1. rhombohedral Bi2Se3 (space group No. 166), Al_i: r2SCAN+rVV10 d_NN(Al–Se) at q = +3 2.34 angstrom